C3 N1 Se3 Y8 [No. 166] by r²SCAN → modulus of elasticity in shear 68.1 GPa, modulus of elasticity in tension 166 GPa, Poisson's coefficient ν 0.22, calculated density 5.34 g/cc, B 98.7 GPa, universal elastic anisotropy (AU) 0.21
C8H18N2NiP2S2 [No. 14] by r2SCAN+rVV10 → modulus of elasticity in shear 5.6 GPa, modulus of elasticity in tension 14.3 GPa, Poisson's coefficient ν 0.27, calculated density 1.58 g/cc, B 9.7 GPa, universal elastic anisotropy (AU) 1.1
HfZrZn6 [P-6m2] by r²SCAN → modulus of elasticity in shear 30.9 GPa, modulus of elasticity in tension 85.2 GPa, Poisson's coefficient ν 0.38, calculated density 8.68 g/cc, B 115 GPa, universal elastic anisotropy (AU) 2.8
Y4SiAsSe2 [P2/m] by r²SCAN → modulus of elasticity in shear 51.8 GPa, modulus of elasticity in tension 127 GPa, Poisson's coefficient ν 0.22, calculated density 5.19 g/cc, B 76.5 GPa, universal elastic anisotropy (AU) 0.51
Au1 Zn2 Zr3 [No. 123] by r²SCAN → modulus of elasticity in shear 32.9 GPa, modulus of elasticity in tension 90.5 GPa, Poisson's coefficient ν 0.38, calculated density 8.82 g/cc, B 122 GPa, universal elastic anisotropy (AU) 2.8
Co1 F6 Si1 [No. 148] by r2SCAN+U → modulus of elasticity in shear 38.2 GPa, modulus of elasticity in tension 86.1 GPa, Poisson's coefficient ν 0.13, calculated density 3.75 g/cc, B 33.9 GPa, universal elastic anisotropy (AU) 3.3
pyrite-type SiAs2 [No. 205] by r²SCAN → modulus of elasticity in shear 56.2 GPa, modulus of elasticity in tension 140 GPa, Poisson's coefficient ν 0.24, calculated density 5.32 g/cc, B 89.7 GPa, universal elastic anisotropy (AU) 0.45 [observed: SiAs2 (Pbam): density 4.3 g/cm³]
Ge2 Ni3 Sr1 [No. 194] by r²SCAN → modulus of elasticity in shear 38.6 GPa, modulus of elasticity in tension 103 GPa, Poisson's coefficient ν 0.33, calculated density 6.83 g/cc, B 97.4 GPa, universal elastic anisotropy (AU) 0.92
SrBiO(AsO4) [P-1] by r²SCAN → modulus of elasticity in shear 28.2 GPa, modulus of elasticity in tension 69.2 GPa, Poisson's coefficient ν 0.23, calculated density 5.94 g/cc, B 38.6 GPa, universal elastic anisotropy (AU) 2.5
O1 S2 Sr3 [No. 15] by r²SCAN → modulus of elasticity in shear 34.2 GPa, modulus of elasticity in tension 84.6 GPa, Poisson's coefficient ν 0.24, calculated density 3.90 g/cc, B 52.4 GPa, universal elastic anisotropy (AU) 0.13
Ba3Pd3Sn [Cmcm] by r²SCAN → modulus of elasticity in shear 14.1 GPa, modulus of elasticity in tension 38.1 GPa, Poisson's coefficient ν 0.35, calculated density 6.92 g/cc, B 42.2 GPa, universal elastic anisotropy (AU) 0.18
Ag2 Ge2 Sc1 Y1 [No. 156] by r²SCAN → modulus of elasticity in shear 48.6 GPa, modulus of elasticity in tension 124 GPa, Poisson's coefficient ν 0.28, calculated density 6.88 g/cc, B 90.3 GPa, universal elastic anisotropy (AU) 0.22
Ir1 Pd3 Ti4 [No. 123] by r²SCAN → modulus of elasticity in shear 69.1 GPa, modulus of elasticity in tension 184 GPa, Poisson's coefficient ν 0.33, calculated density 9.51 g/cc, B 180 GPa, universal elastic anisotropy (AU) 0.60
Pt3Si [P4/mbm] by r²SCAN → modulus of elasticity in shear 75.9 GPa, modulus of elasticity in tension 206 GPa, Poisson's coefficient ν 0.36, calculated density 17.3 g/cc, B 236 GPa, universal elastic anisotropy (AU) 0.36 [observed: Pt3Si (α, low-temperature, GePt3 type, C2/m): density 17.56 g/cm³]
AgCu2F6 [P21/c] by r²SCAN → modulus of elasticity in shear 21.8 GPa, modulus of elasticity in tension 59.0 GPa, Poisson's coefficient ν 0.35, calculated density 5.11 g/cc, B 66.5 GPa, universal elastic anisotropy (AU) 3.1
C4H3KN2O4 [No. 15] by r2SCAN+rVV10 → modulus of elasticity in shear 6.4 GPa, modulus of elasticity in tension 17.1 GPa, Poisson's coefficient ν 0.34, calculated density 1.95 g/cc, B 15.5 GPa, universal elastic anisotropy (AU) 7.2